First-principles data

[r2SCAN+rVV10] one Cl atom on suspended single-layer hexagonal BN containing a one-ring (six-atom) vacancy with 6 edge atoms each passivated by a single H, permeation TS: sheet deformation energy = 1.14 eV, magnetic moment from the integrated net spin density = 1 Bohr magnetons
[r2SCAN+rVV10] one Na atom on free-standing pristine monolayer 1H-WSe2, at 4% biaxial tension, at the transition state for passing through: deformation energy of the sheet = 4.20 eV
[r2SCAN+rVV10] one Mn atom on free-standing pristine monolayer 1H-WSe2, at 6% biaxial tension, at the transition state for passing through: deformation energy of the sheet = 2.64 eV
[r2SCAN+rVV10] lone gallium atom on a free-standing one-layer 1H-WSe2 membrane with a top-side Se vacancy dimer, at the top of the penetration barrier: deformation energy of the sheet = 3.86 eV